First-principles data

Crystal & Space group & Functional & Result \\
\hline
N$_{2}$H$_{7}$Zn$_{4}$P$_{3}$O$_{12}$ & P$\bar{1}$, #2 & r2SCAN meta-GGA & avg. Bader charge (Zn) 1.39 e; avg. Bader charge (P) 3.87 e; avg. Bader charge (O) -1.52 e; avg. Bader charge (N) -1.18 e; avg. Bader charge (H) 0.48 e \\
ordered ThSb$_{0.8}$As$_{0.2}$ & R$\bar{3}$m, #166 & r2SCAN+rVV10 & avg. Bader charge (Th) 1.72 e; avg. Bader charge (Sb) -1.68 e; avg. Bader charge (As) -1.87 e \\